formula  symmetry  functional  remark  result
ordered Ca2SnTe0.5Se2.5  C2/m, no. 12  PBEsol  doubtful: it relaxed to a cell whose proportions differ from the given one's by over 8%  hole effective mass (harmonic mean over directions) 0.309 m_e; Hill shear modulus 29.51 GPa; E_VRH 74.01 GPa; highest Γ-point phonon frequency of the simulation cell 240.9 cm^-1; mixing enthalpy with respect to P-3m1 Ca2SnTe3 and P-3m1 Ca2SnSe3 23.40 meV/atom; Poisson's ratio from the Hill-averaged bulk and shear moduli 0.254
AgHg2GaS4  I-42m, no. 121  r²SCAN  -  hole effective mass (harmonic mean over directions) 0.287 m_e; highest Γ-point phonon frequency of the simulation cell 331.9 cm^-1
AgGaSnS4  I-4  r²SCAN+SOC  -  hole effective mass (harmonic mean over directions) 1.826 m_e
half-Heusler ZrRuTe  -  WC  -  hole effective mass (harmonic mean over directions) 0.717 m_e; Hill shear modulus 64.82 GPa; E_VRH 170.5 GPa; elastic modulus C11 246.5 GPa; elastic modulus C12 107.2 GPa